Computed values

## AgSn₅Sb₄ (silver tin antimonide) (Fmmm, #69), Al at the Sn position (next to 1 Ag and 5 Sb), 1 in 15
r2SCAN results
substitution energy E_sub: 0.17 eV